Computed values

Calculations on TiPd2Ag4 (space group C2/m, monoclinic) (at 20 GPa) with r2SCAN meta-GGA yield a calculated electronic band gap of 0.0 eV.